Calculated properties

tetragonal Co4Fe (I4/m, #87), (100) face, 9.4 Å film
functional: r2SCAN+rVV10
electronic density of states near the Fermi level (within about 0.2 eV): 0.792 states/eV per atom
spin polarization near EF: -67.77 %
maximum local spin moment: 3.150 Bohr magnetons

tetragonal AuKTe2 (P4/mbm, #127), (100) face, 4.0 Å film
functional: PBEsol
ionization potential: 5.0 eV

Ir3B2 (Fdd2)
functional: r²SCAN
enthalpy of formation: -0.2 eV per atom

orthorhombic CuY3O (Cmcm, #63), neutral antisite yttrium on the copper sublattice, 30-atom cell, from the pure elements
functional: MACE-MPA-0 (machine-learned potential)
formation energy E_f: 2.3 eV

YLuS3 (Cmcm)
functional: r²SCAN
enthalpy of formation: -2.4 eV per atom

cubic AlNiGe (F-43m, #216)
functional: HSE06
remark: doubtful: it includes the strain energy of another functional's geometry
enthalpy of formation: -0.5 eV per atom

monoclinic BiAuPtBaSb (P21/m, #11)
functional: PBEsol
electronic density of states near the Fermi level (within about 0.4 eV): 0.352 states/eV per atom

orthorhombic FeY2C4 (Ibam, #72), neutral vacancy on the carbon sublattice (6-fold site), 28-atom cell
functional: HSE06
electronic density of states near the Fermi level (within about 0.4 eV): 0.248 states/eV per atom